Simulation summary

[DFT (PBEsol)] HfW2Fe9 intermetallic (R-3m, #166), neutral missing Fe atom (6-fold site), supercell of 36 atoms: density of states N(E) averaged over approximately EF ± 0.4 eV = 1.248 states/eV per atom, spin polarisation of the electronic states near the Fermi level = -3.53 %, net μ_spin per cell = 26.82 μ_B, largest on-site spin moment = 1.824 μ_B
[MACE-MPA-0 (machine-learned potential)] scandium copper oxide (Sc3CuO) (Cmcm, #63): enthalpy of formation = -1.37 eV atom⁻¹
[hybrid DFT (HSE06)] scandium silver selenide (ScAgSe2) (P212121, #19), (100) surface, 4.0 Å thick layer: E_vac − E_VBM = 6.33 eV
[DFT (r2SCAN)] Cs2NbOCl5 (I4mm, #107), neutral missing Cs atom, supercell of 36 atoms: net μ_spin per cell = 1 μ_B, largest on-site spin moment = 0.218 μ_B
[SevenNet-l3i5 (machine-learned potential)] ordered In0.625Ga0.375As (R3, #146), Si on the Ga site, 1 out of 6: ΔE_sub = 0.45 eV
[DFT (r2SCAN)] CaIrGaAl (C2/m), (001) surface, 14.2 Å film: specific surface energy = 1.09 J/m²
[DFT (r2SCAN)] BaZn5 intermetallic (Cmcm, #63), La on the Ba site, 1 out of 4: density of states N(E) averaged over approximately EF ± 0.4 eV = 0.355 states/eV per atom
[DFT (PBEsol)] Sr4Mg5La intermetallic (P4/mmm, #123), (110) surface, 11.5 Å thick layer: density of states N(E) averaged over approximately EF ± 0.2 eV = 1.115 states/eV per atom
[hybrid DFT (HSE06)] PtAuGa2 intermetallic (P-3m1, #164), neutral interstitial H, supercell of 36 atoms: density of states N(E) averaged over approximately EF ± 0.4 eV = 0.294 states/eV per atom
[HSE12s] Zr3ZnIn2 intermetallic (P4/mmm, #123), neutral interstitial O, supercell of 24 atoms: density of states N(E) averaged over approximately EF ± 0.4 eV = 0.522 states/eV per atom
[DFT (PBEsol)] zirconium palladium platinum arsenide (Zr3Pd3PtAs4) (Cm, #8): volume per atom = 20.0 A^3/atom
[TPSS] Zr3Ir2NiZn2Ga (Cm, #8): density of states N(E) averaged over approximately EF ± 0.4 eV = 0.644 states/eV per atom
[PET-OMat-S (machine-learned potential)] CoPt2Ni intermetallic (Pmm2, #25), (110) surface, 8.6 Å thick layer: specific surface energy = 1.71 J/m²
[r2SCAN+SOC] ordered BaIn3.5Al0.5 (C222, #21): density of states N(E) averaged over approximately EF ± 0.4 eV = 0.269 states/eV per atom
[r2SCAN+SOC] MgHfZn2 intermetallic (Fm-3m, #225), (110) surface, 4.6 Å thick layer: density of states N(E) averaged over approximately EF ± 0.2 eV = 0.801 states/eV per atom
[DFT (r2SCAN)] CaPdCd intermetallic (Pnma, #62), neutral Pd on the Cd site, supercell of 24 atoms: mean outward NN displacement Δr around the defect = -0.047 Å, largest host-atom relaxation distance = 0.101 Å
[TM] As2SSe2 (R-3m, #166) (remark: doubtful: it includes the strain energy of another functional's geometry): enthalpy of formation = -0.13 eV atom⁻¹
[AM05] cotunnite HfO2 (Pnma), Au substituting for Hf, 1 in 8 (remark: doubtful: it includes the strain energy of another functional's geometry): ΔE_sub = 12.53 eV
[hybrid DFT (HSE06)] barium molybdenum fluoride (BaMoF6) (R-3, #148), (11-20) surface, 15.9 Å thick layer (remark: doubtful: the result may owe much to the strain of another method's geometry): E_vac − E_VBM = 5.93 eV
[DFT (PBEsol)] HfPt9Sn2 intermetallic (P4/mmm, #123), neutral missing Pt atom (site 2 of 4), supercell of 24 atoms (remark: doubtful: the average over energy may be far from the value at the Fermi level itself, and can even change the other way): density of states N(E) averaged over approximately EF ± 0.4 eV = 0.329 states/eV per atom
[DFT (PBEsol)] rubidium sodium yttrium chloride (Rb2NaYCl6) (Fm-3m, #225): enthalpy of formation = -2.14 eV atom⁻¹
[DFT (PBEsol)] SrSn4 intermetallic (C2/c, #15), Pb on the Sn site (11-fold site), 1 out of 24: ΔE_sub = 0.12 eV
[MACE-MPA-0 (machine-learned potential)] Co4Pd3 intermetallic (Immm, #71), (010) surface, 8.8 Å thick layer: specific surface energy = 1.94 J/m²
[DFT (PBEsol)] Ga2InP2As (Pmm2, #25): me* = 0.06 m₀